{"formula": "MFM capacitor at 0 V (ferroelectric: Pca21 ZrO2 (111), both electrodes: Rh (111))", "case": "single-domain slab with 6 cation planes, fcc rhodium strained to fit it, atomically abrupt interfaces, polarization measured from the cubic fluorite structure", "xc": "r2SCAN+rVV10", "remark": "not checked against measurements", "minimum principal strain of the electrode matched to the film (tensile positive) [%]": 1.0, "algebraically larger principal strain of the electrode made commensurate with the film (compression negative) [%]": 3.7}
{"formula": "reaction Co(Cp)* → Co(cyclo[CCHCHCHCH])* + H* on Si-terminated CoSi2(111) precovered with 2.0 Co(Cp) per nm²", "case": "1.49 nm² surface supercell", "xc": "r2SCAN+rVV10//rev-vdW-DF2", "remark": "the same calculation in rev-vdW-DF2 missed its lab check on clean surfaces' barriers; only an estimate, as no saddle converged; the clean surface's cell may differ in width; it binds differently on the clean surface", "difference in gas-referenced transition-state energy between the covered and clean surfaces (covered − clean) [eV]": 0.70}